1. iridium (space group #225), surface step with line direction [1-12] on the (110) plane, unreconstructed, one layer high, from the vicinal (5 3 -1) surface with terraces 4.4 Å wide: LDA on rescaled PBEsol geometries (remark: rough, as it depends on the slab's thickness; such dipoles came out smaller than the few measured ones) step dipole per period along the edge (positive values lower the work function) -0.039 D